First-principles data

[Hg(NO3)(OH)(H2O)3] dissolved in water (square pyramidal, singlet, ligand bound by 1 O; ligand, in any protonation state: nitrate) was studied in B3LYP-D4/C-PCM with 12 explicit outer waters, where its average distance between Hg and the ligand's coordinating O equals 2.161 Å, its average mercury–hydroxide bond distance equals 2.083 Å, its mean bond length ⟨Hg–Ow⟩ equals 2.656 Å, its number of solute–outer water hydrogen bonds with the solute as donor equals 7 and its number of hydrogen bonds donated to the solute by outer-shell water molecules equals 6.